{"formula": "La5Si3 contact to Si(111)", "xc": "r²SCAN", "energy per unit interface area [J/m2]": 0.145}
{"formula": "Bi on InAlAs2(001)", "xc": "r²SCAN", "energy per unit interface area [J/m2]": 0.717}
{"formula": "WSi2 contact to BAs(001)", "xc": "r²SCAN", "energy per unit interface area [J/m2]": 1.45}
{"formula": "NbB2 on GaP(001)", "xc": "r²SCAN", "energy per unit interface area [J/m2]": 1.03}
{"formula": "Sb contact to InAlP2(110)", "xc": "r²SCAN", "energy per unit interface area [J/m2]": 0.624}
{"formula": "La on Ga2AsSb(001)", "xc": "r²SCAN", "energy per unit interface area [J/m2]": -4.08}
{"formula": "Er contact to InGaAs2(001)", "xc": "r²SCAN", "energy per unit interface area [J/m2]": -3.10}
{"formula": "Pb contact to BP(001)", "xc": "r²SCAN", "energy per unit interface area [J/m2]": 1.09}
{"formula": "K on GaAs(001)", "xc": "r²SCAN", "energy per unit interface area [J/m2]": -0.234}
{"formula": "Li contact to Ga2AsSb(001)", "xc": "r²SCAN", "energy per unit interface area [J/m2]": -2.37}
{"formula": "Be contact to AlP(110)", "xc": "r²SCAN", "energy per unit interface area [J/m2]": 1.85}
{"formula": "Ti contact to InGaAs2(001)", "xc": "r²SCAN", "energy per unit interface area [J/m2]": -0.894}
{"formula": "Sm on ZnTe(001)", "xc": "r²SCAN", "energy per unit interface area [J/m2]": -2.66}
{"formula": "Na contact to Ge(001)", "xc": "r²SCAN", "energy per unit interface area [J/m2]": -0.0963}
{"formula": "IrGe contact to Si(001)", "xc": "r²SCAN", "energy per unit interface area [J/m2]": -0.134}
{"formula": "Os contact to AlGaSb2(110)", "xc": "r²SCAN", "energy per unit interface area [J/m2]": 1.44}